{"formula": "Si dangling bond with two Ge back bonds and one O back bond near the interface between a HfO2/SiO2 stack and Si0.75Ge0.25(001) strained to the Si lattice constant", "case": "0.4 Å into the Si0.75Ge0.25 from interface 4, the lower (001) face of Si0.75Ge0.25 against SiO2, total charge 0, reaction: Si• + H2O → Si-OH + H", "xc": "LC-ωPBE + transition-state theory with a kT/h prefactor", "remark": "one path at one site in one model; the molecule starts bonded to another atom; the released atom ends up bonded, not free; more than one step, with one saddle converged; not checked against measurements", "log₁₀ of the forward reaction rate (s⁻¹) including zero-point energy at 125 °C": -8.5, "log₁₀ of the forward reaction rate (s⁻¹) including zero-point energy at 400 °C": 0.4}
{"formula": "ordinary oxygen site in the vicinity of the interface of amorphous HfO2 on amorphous In3GaZn2O8", "case": "6.6 Å into the amorphous In3GaZn2O8 from interface 2, total charge +1, reaction: O-H → H on another O, sought towards the channel's middle", "xc": "HSE06 + transition-state theory with a kT/h prefactor", "remark": "one path at one site in one model; may include a change elsewhere in the stack; not checked against measurements", "log₁₀ of the forward reaction rate (s⁻¹) including zero-point energy at 125 °C": -4.1, "log₁₀ of the forward reaction rate (s⁻¹) including zero-point energy at 400 °C": 3.1, "log10 k_−1 (k_−1 in s⁻¹, reverse step, ZPE-corrected) at 125 °C": -4.4, "log10 k_−1 (k_−1 in s⁻¹, reverse step, ZPE-corrected) at 400 °C": 2.9}
{"formula": "an O dangling bond (backed by one Si) near the interface of SiO2 on Si0.75Ge0.25(001) strained to Si", "case": "5.3 Å into the amorphous SiO2 from interface 1, total charge 0, reaction: O-H → bare O + H on a nearby anion", "xc": "HSE06 + transition-state theory with a kT/h prefactor", "remark": "one path at one site in one model; not checked against measurements", "log₁₀ of the forward reaction rate (s⁻¹) including zero-point energy at 125 °C": -22.9, "log₁₀ of the forward reaction rate (s⁻¹) including zero-point energy at 400 °C": -8.1, "log10 k_−1 (k_−1 in s⁻¹, reverse step, ZPE-corrected) at 125 °C": 8.5, "log10 k_−1 (k_−1 in s⁻¹, reverse step, ZPE-corrected) at 400 °C": 10.5}
{"formula": "a Si dangling bond (backed by three Si) near the interface of Si2N2O on Si(001)", "case": "1.0 Å into the Si from interface 2, total charge +1, reaction: Si-H + H on an anion → bare Si + H2", "xc": "r2SCAN + transition-state theory with a kT/h prefactor", "remark": "one path at one site in one model; the H2 is bound to the site; the same calculation in HSE06 missed its lab check", "log₁₀ of the forward reaction rate (s⁻¹) including zero-point energy at 125 °C": 6.1, "log₁₀ of the forward reaction rate (s⁻¹) including zero-point energy at 400 °C": 9.1}
{"formula": "near-interface oxygen vacancy in a-HfO2/a-SiO2", "case": "2.7 Å into the amorphous HfO2 from interface 1, total charge +1, reaction: H in the O vacancy → the vacancy + H on a nearby anion", "xc": "HSE06 + transition-state theory with a kT/h prefactor", "remark": "one path at one site in one model; not checked against measurements", "log₁₀ of the forward reaction rate (s⁻¹) including zero-point energy at 125 °C": -27.1, "log₁₀ of the forward reaction rate (s⁻¹) including zero-point energy at 400 °C": -10.5, "log10 k_−1 (k_−1 in s⁻¹, reverse step, ZPE-corrected) at 125 °C": 9.9, "log10 k_−1 (k_−1 in s⁻¹, reverse step, ZPE-corrected) at 400 °C": 11.4}
{"formula": "an N dangling bond (backed by two Si) near the interface of Si3N4 on the polar faces of Al0.25Ga0.75N", "case": "5.2 Å into the amorphous Si3N4 from interface 1, the metal face, (0001), of Al0.25Ga0.75N against Si3N4, total charge +1, reaction: N-H + H on an anion → bare N + H2", "xc": "r2SCAN + transition-state theory with a kT/h prefactor", "remark": "one path at one site in one model; the bonds that change differ from those named; a lower spin state wasn't relaxed; not checked against measurements", "log₁₀ of the forward reaction rate (s⁻¹) including zero-point energy at 125 °C": -46.3, "log₁₀ of the forward reaction rate (s⁻¹) including zero-point energy at 400 °C": -21.9, "log10 k_−1 (k_−1 in s⁻¹, reverse step, ZPE-corrected) at 125 °C": -2.9, "log10 k_−1 (k_−1 in s⁻¹, reverse step, ZPE-corrected) at 400 °C": 3.8}
{"formula": "N vacancy near the h-BN/monolayer MoS2 interface", "case": "1.8 Å into the h-BN from interface 1, total charge +1, reaction: the N vacancy + H2 → 2 H on its cations", "xc": "HISS + transition-state theory with a kT/h prefactor", "remark": "one path at one site in one model; an end point may not be fully relaxed; may include a change elsewhere in the stack; not checked against measurements", "log₁₀ of the forward reaction rate (s⁻¹) including zero-point energy at 125 °C": 10.3, "log₁₀ of the forward reaction rate (s⁻¹) including zero-point energy at 400 °C": 11.6, "log10 k_−1 (k_−1 in s⁻¹, reverse step, ZPE-corrected) at 125 °C": -15.0, "log10 k_−1 (k_−1 in s⁻¹, reverse step, ZPE-corrected) at 400 °C": -3.3}
{"formula": "regular O atom near the interface of amorphous Al2O3 on cubic bixbyite (Ia3̄) In2O3(001)", "case": "1.1 Å into the amorphous Al2O3 from interface 2, total charge +1, reaction: O-H → H on another O, sought towards the channel's middle", "xc": "HISS + transition-state theory with a kT/h prefactor", "remark": "one path at one site in one model; not checked against measurements", "log₁₀ of the forward reaction rate (s⁻¹) including zero-point energy at 125 °C": 10.3, "log₁₀ of the forward reaction rate (s⁻¹) including zero-point energy at 400 °C": 11.6, "log10 k_−1 (k_−1 in s⁻¹, reverse step, ZPE-corrected) at 125 °C": 9.2, "log10 k_−1 (k_−1 in s⁻¹, reverse step, ZPE-corrected) at 400 °C": 10.9}
{"formula": "near-interface oxygen vacancy in a-SiO2/a-InGaZnO4, structural model 2", "case": "5.4 Å into the amorphous SiO2 from interface 1, total charge 0, reaction: Si-Si + NH3 → Si-NH2 + H-Si", "xc": "HSE06 + transition-state theory with a kT/h prefactor", "remark": "one path at one site in one model; not checked against measurements", "log₁₀ of the forward reaction rate (s⁻¹) including zero-point energy at 125 °C": -17.5, "log₁₀ of the forward reaction rate (s⁻¹) including zero-point energy at 400 °C": -4.9, "log10 k_−1 (k_−1 in s⁻¹, reverse step, ZPE-corrected) at 125 °C": -10.6, "log10 k_−1 (k_−1 in s⁻¹, reverse step, ZPE-corrected) at 400 °C": -0.7}
{"formula": "a C dangling bond (backed by three Si) near the interface of SiO2 on the polar faces of 4H-SiC", "case": "0.8 Å into the 4H-SiC from interface 2, the C face, (000-1), of 4H-SiC against SiO2, total charge 0, reaction: C• + HF → C-F + H", "xc": "r2SCAN+rVV10 + transition-state theory with a kT/h prefactor", "remark": "one path at one site in one model; not checked against measurements", "log₁₀ of the forward reaction rate (s⁻¹) including zero-point energy at 125 °C": -18.0, "log₁₀ of the forward reaction rate (s⁻¹) including zero-point energy at 400 °C": -5.1, "log10 k_−1 (k_−1 in s⁻¹, reverse step, ZPE-corrected) at 125 °C": 3.4, "log10 k_−1 (k_−1 in s⁻¹, reverse step, ZPE-corrected) at 400 °C": 7.5}
{"formula": "ordinary oxygen site in the vicinity of the interface of amorphous Al2O3 on amorphous InGa3Zn2O8", "case": "0.3 Å into the amorphous InGa3Zn2O8 from interface 1, total charge +1, reaction: O-H → H on another O, sought towards the channel's middle", "xc": "HSE06 + transition-state theory with a kT/h prefactor", "remark": "one path at one site in one model; not checked against measurements", "log₁₀ of the forward reaction rate (s⁻¹) including zero-point energy at 125 °C": 10.6, "log₁₀ of the forward reaction rate (s⁻¹) including zero-point energy at 400 °C": 11.8, "log10 k_−1 (k_−1 in s⁻¹, reverse step, ZPE-corrected) at 125 °C": 5.9, "log10 k_−1 (k_−1 in s⁻¹, reverse step, ZPE-corrected) at 400 °C": 9.0}
{"formula": "near-interface oxygen vacancy in a-HfO2/a-InGaZn4O7", "case": "5.4 Å into the amorphous HfO2 from interface 1, total charge +2, reaction: H in the O vacancy + H on a nearby anion → the vacancy + H2", "xc": "HSE06 + transition-state theory with a kT/h prefactor", "remark": "one path at one site in one model; not checked against measurements", "log₁₀ of the forward reaction rate (s⁻¹) including zero-point energy at 125 °C": -1.7, "log₁₀ of the forward reaction rate (s⁻¹) including zero-point energy at 400 °C": 4.5, "log10 k_−1 (k_−1 in s⁻¹, reverse step, ZPE-corrected) at 125 °C": 9.5, "log10 k_−1 (k_−1 in s⁻¹, reverse step, ZPE-corrected) at 400 °C": 11.1}
{"formula": "an N dangling bond (backed by three Ga) near the interface of Si3N4 on the polar faces of GaN", "case": "0.8 Å into the GaN from interface 2, the N face, (000-1), of GaN against Si3N4, total charge +1, reaction: N-H + H on an anion → bare N + H2", "xc": "HSE06 + transition-state theory with a kT/h prefactor", "remark": "one path at one site in one model; more than one step, with one saddle converged; a lower spin state wasn't relaxed; not checked against measurements", "log₁₀ of the forward reaction rate (s⁻¹) including zero-point energy at 125 °C": -59.4, "log₁₀ of the forward reaction rate (s⁻¹) including zero-point energy at 400 °C": -29.6}
{"formula": "V_O near the SiO2/Si0.5Ge0.5(001) interface, Si0.5Ge0.5 strained to Si", "case": "0.9 Å into the Si0.5Ge0.5 from interface 1, total charge 0, reaction: Si-Si + H2 → Si-H + H-Si", "xc": "r2SCAN + transition-state theory with a kT/h prefactor", "remark": "one path at one site in one model; the reactants have a lower arrangement; not checked against measurements", "log₁₀ of the forward reaction rate (s⁻¹) including zero-point energy at 125 °C": -4.6, "log₁₀ of the forward reaction rate (s⁻¹) including zero-point energy at 400 °C": 2.8}
{"formula": "ordinary oxygen site in the vicinity of the interface of amorphous Al2O3 on amorphous InGaZn4O7", "case": "0.2 Å into the amorphous Al2O3 from interface 1, total charge +1, reaction: O-H → H on another O, sought towards the channel's middle", "xc": "r2SCAN + transition-state theory with a kT/h prefactor", "remark": "one path at one site in one model; the reactants have a lower arrangement; not checked against measurements", "log₁₀ of the forward reaction rate (s⁻¹) including zero-point energy at 125 °C": 3.8, "log₁₀ of the forward reaction rate (s⁻¹) including zero-point energy at 400 °C": 7.7}
{"formula": "Si dangling-bond defect backed by Ge, O and Si, one each, near the interface of HfO2/SiO2 on Si0.5Ge0.5(001) strained to Si", "case": "0.4 Å into the Si0.5Ge0.5 from interface 4, the lower (001) face of Si0.5Ge0.5 against SiO2, total charge +1, reaction: Si-H + H on an anion → bare Si + H2", "xc": "HSE06 + transition-state theory with a kT/h prefactor", "remark": "one path at one site in one model; the reactants have a lower arrangement; this method missed its lab check", "log₁₀ of the forward reaction rate (s⁻¹) including zero-point energy at 125 °C": 4.1, "log₁₀ of the forward reaction rate (s⁻¹) including zero-point energy at 400 °C": 7.9}
{"formula": "dangling orbital on indium coordinated by two As and one O in the vicinity of the interface that HfO2 forms with the In-terminated (001) surface of InAs", "case": "0.3 Å into the InAs from interface 1, the upper cation-terminated (001) face of InAs against HfO2, total charge 0, reaction: In• + H2 → In-H + H", "xc": "r2SCAN+rVV10 + transition-state theory with a kT/h prefactor", "remark": "one path at one site in one model; the released atom ends up bonded, not free; an end point may not be fully relaxed; not checked against measurements", "log₁₀ of the forward reaction rate (s⁻¹) including zero-point energy at 125 °C": -1.7, "log₁₀ of the forward reaction rate (s⁻¹) including zero-point energy at 400 °C": 4.5}
{"formula": "unsaturated bond on a Ga atom bonded to three N atoms, close to the interface of SiO2 on the polar faces of GaN", "case": "0.7 Å into the GaN from interface 1, the Ga face, (0001), of GaN against SiO2, total charge 0, reaction: Ga• + H2O → Ga-OH + H", "xc": "HSE06 + transition-state theory with a kT/h prefactor", "remark": "one path at one site in one model; the dangling bond's spin starts on another atom; the released atom ends up bonded, not free; more than one step, with one saddle converged; not checked against measurements", "log₁₀ of the forward reaction rate (s⁻¹) including zero-point energy at 125 °C": -8.9, "log₁₀ of the forward reaction rate (s⁻¹) including zero-point energy at 400 °C": 0.2}
{"formula": "O vacancy close to the Al0.25Ga0.75N(0001)/Al2O3 interface", "case": "4.8 Å into the amorphous Al2O3 from interface 1, the Ga face, (0001), of Al0.25Ga0.75N against Al2O3, total charge +1, reaction: H in the O vacancy → the vacancy + H on a nearby anion", "xc": "r2SCAN + transition-state theory with a kT/h prefactor", "remark": "one path at one site in one model; not checked against measurements", "log₁₀ of the forward reaction rate (s⁻¹) including zero-point energy at 125 °C": -17.1, "log₁₀ of the forward reaction rate (s⁻¹) including zero-point energy at 400 °C": -4.6, "log10 k_−1 (k_−1 in s⁻¹, reverse step, ZPE-corrected) at 125 °C": 7.2, "log10 k_−1 (k_−1 in s⁻¹, reverse step, ZPE-corrected) at 400 °C": 9.8}
{"formula": "oxygen vacancy near the interface of silicon (001) with Si4O5N2", "case": "0.8 Å into the amorphous Si4O5N2 from interface 1, total charge 0, reaction: among the atoms of Si-Si + H2, a step that breaks H-H and forms Si-H and Si-H", "xc": "HISS + transition-state theory with a kT/h prefactor", "remark": "one path at one site in one model; a more direct path may be much lower; not checked against measurements", "log₁₀ of the forward reaction rate (s⁻¹) including zero-point energy at 125 °C": 4.1, "log₁₀ of the forward reaction rate (s⁻¹) including zero-point energy at 400 °C": 8.0, "log10 k_−1 (k_−1 in s⁻¹, reverse step, ZPE-corrected) at 125 °C": -26.8, "log10 k_−1 (k_−1 in s⁻¹, reverse step, ZPE-corrected) at 400 °C": -10.4}
{"formula": "O vacancy near the interface of HfO2/SiO2 on Si(110)", "case": "1.9 Å into the amorphous SiO2 from interface 1, the upper (110) face of Si against SiO2, total charge 0, reaction: Si-Si + H2 → Si-H + H-Si", "xc": "HISS + transition-state theory with a kT/h prefactor", "remark": "one path at one site in one model; not checked against measurements", "log₁₀ of the forward reaction rate (s⁻¹) including zero-point energy at 125 °C": -9.9, "log₁₀ of the forward reaction rate (s⁻¹) including zero-point energy at 400 °C": -0.3, "log10 k_−1 (k_−1 in s⁻¹, reverse step, ZPE-corrected) at 125 °C": -16.0, "log10 k_−1 (k_−1 in s⁻¹, reverse step, ZPE-corrected) at 400 °C": -4.0}
{"formula": "threefold-coordinated Si with two O and one Si neighbours and an unpaired dangling bond, near the SiO2/Si(111) interface", "case": "1.4 Å into the amorphous SiO2 from interface 1, total charge 0, reaction: Si• + H2 → Si-H + H", "xc": "HISS + transition-state theory with a kT/h prefactor", "remark": "one path at one site in one model; the released atom ends up bonded, not free; an end point may not be fully relaxed; more than one step, with one saddle converged; the same calculation in HSE06 missed its lab check", "log₁₀ of the forward reaction rate (s⁻¹) including zero-point energy at 125 °C": 5.9, "log₁₀ of the forward reaction rate (s⁻¹) including zero-point energy at 400 °C": 9.0}
{"formula": "a regular As-As bond near the interface of Al2O3 on As-terminated GaAs(001)", "case": "1.0 Å into the GaAs from interface 1, the upper As-terminated (001) face of GaAs against Al2O3, total charge 0, reaction: As-As + H2O → As-OH + H-As", "xc": "HSE06 + transition-state theory with a kT/h prefactor", "remark": "one path at one site in one model; an end point may not be fully relaxed; not checked against measurements", "log₁₀ of the forward reaction rate (s⁻¹) including zero-point energy at 125 °C": -10.0, "log₁₀ of the forward reaction rate (s⁻¹) including zero-point energy at 400 °C": -0.4, "log10 k_−1 (k_−1 in s⁻¹, reverse step, ZPE-corrected) at 125 °C": 5.6, "log10 k_−1 (k_−1 in s⁻¹, reverse step, ZPE-corrected) at 400 °C": 8.8}
{"formula": "As DB with three Ga back bonds near the HfO2/(110) GaAs interface", "case": "1.2 Å into the GaAs from interface 2, the lower (110) face of GaAs against HfO2, total charge +1, reaction: among the atoms of As-H + H on an anion, a step that breaks As-H and O-H and forms As-H and As-H", "xc": "HSE06 + transition-state theory with a kT/h prefactor", "remark": "one path at one site in one model; a more direct path may be much lower; not checked against measurements", "log₁₀ of the forward reaction rate (s⁻¹) including zero-point energy at 125 °C": -5.5, "log₁₀ of the forward reaction rate (s⁻¹) including zero-point energy at 400 °C": 2.2}
{"formula": "O vacancy close to the o-Hf0.5Zr0.5O2(100)/a-SiO2 heterointerface", "case": "5.9 Å into the orthorhombic Hf0.5Zr0.5O2 from interface 1, total charge +1, reaction: H in the O vacancy → the vacancy + H on a nearby anion", "xc": "HISS + transition-state theory with a kT/h prefactor", "remark": "one path at one site in one model; not checked against measurements", "log₁₀ of the forward reaction rate (s⁻¹) including zero-point energy at 125 °C": -25.4, "log₁₀ of the forward reaction rate (s⁻¹) including zero-point energy at 400 °C": -9.5}
{"formula": "Si dangling bond with three Si back-bonds in the near-interface region of Si(001) covered by HfO2", "case": "0.7 Å into the Si from interface 2, the lower (001) face of Si against HfO2, total charge 0, reaction: Si• + H2 → Si-H + H", "xc": "HSE06 + transition-state theory with a kT/h prefactor", "remark": "one path at one site in one model; the bonds that change differ from those named; the released atom ends up bonded, not free; this method missed its lab check", "log₁₀ of the forward reaction rate (s⁻¹) including zero-point energy at 125 °C": 3.3, "log₁₀ of the forward reaction rate (s⁻¹) including zero-point energy at 400 °C": 7.5, "log10 k_−1 (k_−1 in s⁻¹, reverse step, ZPE-corrected) at 125 °C": 3.5, "log10 k_−1 (k_−1 in s⁻¹, reverse step, ZPE-corrected) at 400 °C": 7.6}
{"formula": "an As dangling bond (backed by one Al, one Ga and one In) near the interface of Al2O3 on As-terminated In0.5Ga0.5As(001)", "case": "1.1 Å into the In0.5Ga0.5As from interface 1, the upper As-terminated (001) face of In0.5Ga0.5As against Al2O3, total charge 0, reaction: As• + H2 → As-H + H", "xc": "RPBE + transition-state theory with a kT/h prefactor", "remark": "one path at one site in one model; the released atom ends up bonded, not free; not checked against measurements", "log₁₀ of the forward reaction rate (s⁻¹) including zero-point energy at 125 °C": 5.9, "log₁₀ of the forward reaction rate (s⁻¹) including zero-point energy at 400 °C": 9.0, "log10 k_−1 (k_−1 in s⁻¹, reverse step, ZPE-corrected) at 125 °C": 3.6, "log10 k_−1 (k_−1 in s⁻¹, reverse step, ZPE-corrected) at 400 °C": 7.6}
{"formula": "oxygen vacancy near the interface of silicon (001) with Al2O3", "case": "1.4 Å into the amorphous Al2O3 from interface 1, the upper (001) face of Si against Al2O3, total charge +1, reaction: H in the O vacancy → the vacancy + H on a nearby anion", "xc": "HSE06 + transition-state theory with a kT/h prefactor", "remark": "one path at one site in one model; not checked against measurements", "log₁₀ of the forward reaction rate (s⁻¹) including zero-point energy at 125 °C": -18.9, "log₁₀ of the forward reaction rate (s⁻¹) including zero-point energy at 400 °C": -5.7}
{"formula": "regular Al-O bond near the a-HfO2/a-Al2O3 interface", "case": "0.3 Å into the amorphous Al2O3 from interface 2, total charge 0, reaction: among the atoms of Al-O + H2, a step that breaks H-H and forms Hf-H, Hf-H and O-H", "xc": "r2SCAN+rVV10 + transition-state theory with a kT/h prefactor", "remark": "one path at one site in one model; a more direct path may be much lower; not checked against measurements", "log₁₀ of the forward reaction rate (s⁻¹) including zero-point energy at 125 °C": -4.8, "log₁₀ of the forward reaction rate (s⁻¹) including zero-point energy at 400 °C": 2.7, "log10 k_−1 (k_−1 in s⁻¹, reverse step, ZPE-corrected) at 125 °C": 8.8, "log10 k_−1 (k_−1 in s⁻¹, reverse step, ZPE-corrected) at 400 °C": 10.7}
{"formula": "regular Ga-O bond near the a-Al2O3/a-In3GaZn2O8 interface", "case": "0.4 Å into the amorphous Al2O3 from interface 1, total charge 0, reaction: Ga-O + H2O → Ga-OH + H-O", "xc": "HISS + transition-state theory with a kT/h prefactor", "remark": "one path at one site in one model; not checked against measurements", "log₁₀ of the forward reaction rate (s⁻¹) including zero-point energy at 125 °C": 4.0, "log₁₀ of the forward reaction rate (s⁻¹) including zero-point energy at 400 °C": 7.9}
{"formula": "N vacancy near the h-BN/monolayer WSe2 interface", "case": "1.9 Å into the h-BN from interface 1, total charge +2, reaction: H in the N vacancy → the vacancy + H on a nearby anion", "xc": "HSE06+D3(BJ) + transition-state theory with a kT/h prefactor", "remark": "one path at one site in one model; not checked against measurements", "log₁₀ of the forward reaction rate (s⁻¹) including zero-point energy at 125 °C": -7.8, "log₁₀ of the forward reaction rate (s⁻¹) including zero-point energy at 400 °C": 0.9, "log10 k_−1 (k_−1 in s⁻¹, reverse step, ZPE-corrected) at 125 °C": -4.1, "log10 k_−1 (k_−1 in s⁻¹, reverse step, ZPE-corrected) at 400 °C": 3.1}
{"formula": "regular In-O bond near the a-Al2O3/a-InGaZnO4 interface", "case": "3.3 Å into the amorphous InGaZnO4 from interface 2, total charge 0, reaction: In-O + H2O → In-OH + H-O", "xc": "r2SCAN+rVV10 + transition-state theory with a kT/h prefactor", "remark": "one path at one site in one model; may include a change elsewhere in the stack; not checked against measurements", "log₁₀ of the forward reaction rate (s⁻¹) including zero-point energy at 125 °C": 7.1, "log₁₀ of the forward reaction rate (s⁻¹) including zero-point energy at 400 °C": 9.7}